Computed values

formula; symmetry; theory; largest atomic magnetic moment [Bohr magnetons]; magnetisation μ_0M [T]; energy gain of the FM state over the most stable alternative spin configuration [meV per magnetic atom]
UMn6O12; P-1, no. 2; r²SCAN; 3.25; 0.43; -17